First-principles data

r2SCAN+U run on LiCaTiF6 in No. 9 finished: Ti 3d PDOS per atom integrated over occupied states = 1.9, mean energy of the filled titanium 3d states measured from the valence band edge = -3.69 eV, F 2p PDOS per atom integrated over occupied states = 5.7, mean energy of the filled fluorine 2p states measured from the valence band edge = -5.72 eV
r2SCAN+rVV10 run on C8H8CuF6N4Sb in No. 2 finished: C 2p PDOS per atom integrated over occupied states = 2.4, mean energy of the filled carbon 2p states measured from the valence band edge = -5.91 eV, N 2p PDOS per atom integrated over occupied states = 3.2, mean energy of the filled nitrogen 2p states measured from the valence band edge = -5.32 eV, H 1s PDOS per atom integrated over occupied states = 0.6, mean energy of the filled hydrogen 1s states measured from the valence band edge = -6.79 eV
r2SCAN+rVV10 run on Cs2ZnI2Br2 in No. 40 finished: Br 4p PDOS per atom integrated over occupied states = 5.7, mean energy of the filled bromine 4p states measured from the valence band edge = -1.32 eV
r2SCAN+U+rVV10 run on Cs2LiNiBr6 in No. 164 finished: Cs 5p PDOS per atom integrated over occupied states = 6.0, occupied Cs 5p band center relative to the Fermi level = -6.60 eV, Ni 3d PDOS per atom integrated over occupied states = 8.3, occupied Ni 3d band center relative to the Fermi level = -3.47 eV, Br 4p PDOS per atom integrated over occupied states = 5.5, occupied Br 4p band center relative to the Fermi level = -1.44 eV
r²SCAN run on Ag5Al7 in No. 25 finished: Ag 4d PDOS per atom integrated over occupied states = 9.8, occupied Ag 4d band center relative to the Fermi level = -5.68 eV, Al 3p PDOS per atom integrated over occupied states = 2.3, occupied Al 3p band center relative to the Fermi level = -4.26 eV
r²SCAN run on Y(TeO3)F in No. 11 finished: O 2p PDOS per atom integrated over occupied states = 5.0, mean energy of the filled oxygen 2p states measured from the valence band edge = -2.25 eV, F 2p PDOS per atom integrated over occupied states = 5.6, mean energy of the filled fluorine 2p states measured from the valence band edge = -3.51 eV
r²SCAN run on MgAg3Ga3 in No. 148 finished: Ag 4d PDOS per atom integrated over occupied states = 9.8, occupied Ag 4d band center relative to the Fermi level = -5.61 eV, Ga 4s PDOS per atom integrated over occupied states = 1.3, occupied Ga 4s band center relative to the Fermi level = -6.50 eV, Ga 4p PDOS per atom integrated over occupied states = 2.5, occupied Ga 4p band center relative to the Fermi level = -3.21 eV
r2SCAN+U run on Pb2UF8 in No. 139 finished: U 5f PDOS per atom integrated over occupied states = 2.6, mean energy of the filled uranium 5f states measured from the valence band edge = -1.11 eV, F 2p PDOS per atom integrated over occupied states = 5.5, mean energy of the filled fluorine 2p states measured from the valence band edge = -4.57 eV
r²SCAN run on Ti3IrN in No. 221 finished: Ti 3d PDOS per atom integrated over occupied states = 2.7, occupied Ti 3d band center relative to the Fermi level = -2.30 eV, Ir 5d PDOS per atom integrated over occupied states = 8.0, occupied Ir 5d band center relative to the Fermi level = -2.69 eV, N 2p PDOS per atom integrated over occupied states = 4.2, occupied N 2p band center relative to the Fermi level = -5.50 eV
r2SCAN+U run on UNp2F11 in No. 72 finished: Np 5f PDOS per atom integrated over occupied states = 3.8, occupied Np 5f band center relative to the Fermi level = -1.52 eV, F 2p PDOS per atom integrated over occupied states = 5.5, occupied F 2p band center relative to the Fermi level = -5.63 eV
r²SCAN run on BaNi2P2 in Fddd finished: Ba 5p PDOS per atom integrated over occupied states = 6.0, occupied Ba 5p band center relative to the Fermi level = -13.29 eV, Ni 3d PDOS per atom integrated over occupied states = 8.9, occupied Ni 3d band center relative to the Fermi level = -2.43 eV, P 3p PDOS per atom integrated over occupied states = 4.1, occupied P 3p band center relative to the Fermi level = -3.87 eV
r2SCAN+U run on Na3ScCr2O6 in No. 12 finished: Sc 3d PDOS per atom integrated over occupied states = 1.2, mean energy of the filled scandium 3d states measured from the valence band edge = -3.32 eV, Cr 3d PDOS per atom integrated over occupied states = 4.1, mean energy of the filled chromium 3d states measured from the valence band edge = -1.93 eV, O 2p PDOS per atom integrated over occupied states = 5.1, mean energy of the filled oxygen 2p states measured from the valence band edge = -2.85 eV
r²SCAN run on Cs2TlCd2F7 in No. 139 finished: Cs 5p PDOS per atom integrated over occupied states = 5.9, mean energy of the filled cesium 5p states measured from the valence band edge = -5.59 eV, Tl 6s PDOS per atom integrated over occupied states = 1.9, mean energy of the filled thallium 6s states measured from the valence band edge = -1.86 eV, Tl 6p PDOS per atom integrated over occupied states = 0.4, mean energy of the filled thallium 6p states measured from the valence band edge = -2.25 eV
r²SCAN run on TaFeCoAl in No. 216 finished: Ta 5d PDOS per atom integrated over occupied states = 4.1, occupied Ta 5d band center relative to the Fermi level = -3.16 eV, Fe 3d PDOS per atom integrated over occupied states = 7.0, occupied Fe 3d band center relative to the Fermi level = -1.98 eV, Co 3d PDOS per atom integrated over occupied states = 7.8, occupied Co 3d band center relative to the Fermi level = -2.61 eV
r2SCAN+rVV10 run on Mg2Cd3TeS4 in No. 119 finished: S 3p PDOS per atom integrated over occupied states = 5.3, mean energy of the filled sulfur 3p states measured from the valence band edge = -2.78 eV
r2SCAN+rVV10 run on C8H10CdClN5O2S2 in No. 4 finished: N 2p PDOS per atom integrated over occupied states = 3.9, mean energy of the filled nitrogen 2p states measured from the valence band edge = -5.75 eV, H 1s PDOS per atom integrated over occupied states = 0.5, mean energy of the filled hydrogen 1s states measured from the valence band edge = -7.53 eV, S 3p PDOS per atom integrated over occupied states = 3.8, mean energy of the filled sulfur 3p states measured from the valence band edge = -4.27 eV